DFT results

Compound & Symmetry & Method & Result \\
\hline
LaMgPd & P-62m & DFT-r2SCAN & electron occupation of the 5d subshell per lanthanum atom 2.4; lanthanum 5d band centre (filled states only, Fermi level at zero) -1.91 eV; electron occupation of the 4f subshell per lanthanum atom 0.2; lanthanum 4f band centre (filled states only, Fermi level at zero) -1.83 eV; electron occupation of the 4d subshell per palladium atom 9.4; palladium 4d band centre (filled states only, Fermi level at zero) -3.32 eV \\
SiAs₂ & #62 & r²SCAN+rVV10 & CB effective mass mn* within the layers 0.25 mₑ; electron DOS effective mass 1.3 mₑ; CB effective density of states at 300 K 3.5e+19 per cm³; energy separation between the two lowest conduction bands 0.00 eV; hole effective mass 0.40 mₑ; in-plane hole mass 1.4 mₑ \\
SnAl₂MgO₆ & #146 & DFT-r2SCAN & formation energy relative to the convex hull 69 meV atom⁻¹; cohesive energy 5.69 eV/atom; ρ 5.01 g/cm³; E_form (SOC) -2.768 eV/atom \\
ZnMn₂ & #139 & DFT-r2SCAN & absorption cross section per unit volume of a small sphere in water from 400 to 700 nm 19 μm²/μm³; absorption cross section per unit volume of a small sphere in water from 700 to 1350 nm 5.4 μm²/μm³ \\